First-principles data

Formula; Space group; Case; Method; Remark; Result
NbCoSi; P-62m; +2.25% shear strain between [0001] and [1-100]; DFT-LDA; -; "mean density of states in a window of roughly ±0.2 eV centred on E_F 0.840 states/eV per atom; energy difference ΔE with respect to the unstrained lattice 3.174 meV per atom; shearing stress 3.525 GPa"
PbLaFe2O6; R32; -; PBEsol+U; -; "mean density of states in a window of roughly ±0.2 eV centred on E_F 0.102 states/eV per atom; electron spin polarization in an energy window around E_F 99.63 %; largest on-site spin moment 3.634 Bohr magnetons"
zinc tin nitride ZnSnN2; P-6m2; -; rVV10; -; "mean density of states in a window of roughly ±0.2 eV centred on E_F 0.281 states/eV per atom; Fermi velocity averaged over the Fermi surface 2.909 10⁵ m/s"
intermetallic W5Co; Cmmm; 2.5 GPa; r²SCAN+rVV10; -; "mean density of states in a window of roughly ±0.2 eV centred on E_F 0.595 states/eV per atom; electron spin polarization in an energy window around E_F 8.26 %; largest on-site spin moment 1.804 Bohr magnetons"
Rb2TeBrF6; Fm-3m; on the lattice of Cs2TeBrF6; DFT (PBEsol); -; mean density of states in a window of roughly ±0.2 eV centred on E_F 0.403 states/eV per atom
Ba2TaZrO6; P4/mmm; on the lattice of Ba2TaRuO6; DFT (PBEsol); -; mean density of states in a window of roughly ±0.2 eV centred on E_F 0.170 states/eV per atom
ordered Ta0.5Nb0.5W; P2/m; -; DFT (PBEsol); -; mean density of states in a window of roughly ±0.2 eV centred on E_F 0.685 states/eV per atom
TaSnSe4; P-3m1; -; DFT (PBE); -; mean density of states in a window of roughly ±0.2 eV centred on E_F 0.339 states/eV per atom
Nb4VC2N3; P-6m2; -1.5% uniaxial strain along [11-20]; DFT (PBEsol); -; "mean density of states in a window of roughly ±0.2 eV centred on E_F 0.483 states/eV per atom; energy difference ΔE with respect to the unstrained lattice 3.520 meV per atom; axial stress under uniaxial loading (tensile positive) -7.052 GPa"
SnCSi; Cm; -; r2SCAN meta-GGA; -; mean density of states in a window of roughly ±0.2 eV centred on E_F 0.188 states/eV per atom
hcp Ca; P63/mmc; -; DFT-LDA; -; "mean density of states in a window of roughly ±0.2 eV centred on E_F 1.202 states/eV per atom; Fermi velocity averaged over the Fermi surface 2.941 10⁵ m/s; total-energy difference E − E_I4/mmm -12.50 meV per atom"
Cd3Se2Te; P-3m1; -; SCAN; -; mean density of states in a window of roughly ±0.2 eV centred on E_F 0.182 states/eV per atom
magnesium tin cadmium oxide Mg2SnCdO4; P4/mmm; -; r2SCAN meta-GGA; -; mean density of states in a window of roughly ±0.2 eV centred on E_F 0.092 states/eV per atom
hafnium sulfide Hf2S; P63/mmc; under biaxial strain of +1.5% in the (11-20) plane, other dimensions fixed; DFT (PBE); -; "mean density of states in a window of roughly ±0.2 eV centred on E_F 0.435 states/eV per atom; energy difference ΔE with respect to the unstrained lattice 8.509 meV per atom; average of the two in-plane principal stresses (tension taken as positive) 4.634 GPa"
MoNbRu2; I4/mmm; +3.6% shear strain between [001] and [110]; r2SCAN meta-GGA; -; "mean density of states in a window of roughly ±0.2 eV centred on E_F 1.178 states/eV per atom; Fermi velocity averaged over the Fermi surface 4.404 10⁵ m/s; energy difference ΔE with respect to the unstrained lattice 6.228 meV per atom; shearing stress 3.606 GPa"
PtPdTe2Se2; Pm; +2.4% [010] uniaxial strain, lateral dimensions fixed; LAK; -; mean density of states in a window of roughly ±0.2 eV centred on E_F 0.352 states/eV per atom
intermetallic Ru3PtPdNi; Pmm2; -; DFT-LDA; -; mean density of states in a window of roughly ±0.2 eV centred on E_F 1.503 states/eV per atom
Ir2ZnGa2; I4/mmm; -; DFT (PBEsol); -; mean density of states in a window of roughly ±0.2 eV centred on E_F 0.504 states/eV per atom
TiWRh2; P4/mmm; +0.8% biaxial strain in the (001) plane; DFT (PBE); -; "mean density of states in a window of roughly ±0.2 eV centred on E_F 0.900 states/eV per atom; Fermi velocity averaged over the Fermi surface 3.707 10⁵ m/s; energy difference ΔE with respect to the unstrained lattice 2.275 meV per atom; average of the two in-plane principal stresses (tension taken as positive) 2.991 GPa"
NbTaO4; I-4m2; -; BLYP; -; mean density of states in a window of roughly ±0.2 eV centred on E_F 0.256 states/eV per atom
Pb2CuWS6; I4/m; -; DFT (PBE); -; mean density of states in a window of roughly ±0.2 eV centred on E_F 0.569 states/eV per atom
niobium tungsten carbide Nb3WC2; Cm; -; SCAN; -; mean density of states in a window of roughly ±0.2 eV centred on E_F 0.397 states/eV per atom
ytterbium tin tungsten oxide YbSnWO6; P4mm; -; DFT (PBEsol); 4f levels left out; mean density of states in a window of roughly ±0.2 eV centred on E_F 0.701 states/eV per atom
TiVO4; I-4m2; +3.6% biaxial strain in the (001) plane; DFT (PBE); -; "mean density of states in a window of roughly ±0.2 eV centred on E_F 0.603 states/eV per atom; electron spin polarization in an energy window around E_F 94.92 %; largest on-site spin moment 0.964 Bohr magnetons; energy difference ΔE with respect to the unstrained lattice 24.48 meV per atom; average of the two in-plane principal stresses (tension taken as positive) 9.733 GPa"